First-principles data

interstitial O in amorphous In-Ga oxide (In:Ga = 1:5), at a site where it rests at charge 0 as a peroxide ion, with O bonded to Ga at 1.88 Å, In at 2.13 Å, and O bonded to Ga at 1.86 Å | DD-PBE0 (remark: a learned potential made the glass; not checked against measurements, and a related check on crystals missed; one site in one model; includes a lasting rearrangement of the glass) | transition level below conduction band (0/-2) 1.80 eV | transition level above valence band (0/-2) 2.52 eV
low-density amorphous form of SiO$_{2}$, one NH3 molecule, at the top of the barrier for crossing a ring of 9 Si and 9 O at one periodic cell's bottleneck, centred 2.58 Å from the nearest atom of the undisturbed structure, closest gas–glass contact H–O 2.24 Å | r²SCAN+rVV10 (remark: the glass is a bond-switching model) | harmonic wavenumber of the guest with the glass held still (highest mode) 3590 cm-1 | harmonic wavenumber of the guest with the glass held still (2nd highest mode) 3570 cm-1 | harmonic wavenumber of the guest with the glass held still (3rd highest mode) 3460 cm-1 | harmonic wavenumber of the guest with the glass held still (4th highest mode) 1650 cm-1 | harmonic wavenumber of the guest with the glass held still (5th highest mode) 1640 cm-1 | harmonic wavenumber of the guest with the glass held still (6th highest mode) 1090 cm-1
Ga-substituted polar orthorhombic ZrO$_{2}$ with Ga on 6.25% of cation sites and 1.56% of the O sites vacant to compensate it, single-domain (001) epitaxial film at +1% in-plane biaxial strain, single Zr$_{30}$Ga$_{2}$O$_{63}$ SQS, 1 ∥ long axis, 3 ∥ polarization defined relative to the fluorite phase | r2SCAN meta-GGA (remark: not checked against measurements) | elastic constant C44 69 GPa | elastic constant C55 44 GPa | elastic constant C66 79 GPa
amorphous InGaZnO4, In atom (neighbours O at 2.06, 2.08, 2.11, 2.14 and 2.17 Å; nearest metal Ga at 3.07 Å; 3.7 Å from the defect) at an O vacancy (charge +1; the missing O was bonded to 1 In, 2 Ga and 1 Zn; nearest metals Ga at 1.8 Å, Zn at 2.1 Å, In at 2.3 Å, Ga at 2.3 Å and Ga at 3.4 Å) | LAK on r²SCAN geometries (remark: a learned potential made the glass; it may ionize in a larger cell; this form is never the stable one in HSE06) | net s spin on the atom (in its PAW sphere) 0.002 electrons | net p spin on the atom (in its PAW sphere) 0.000 electrons | net d spin on the atom (in its PAW sphere) 0.000 electrons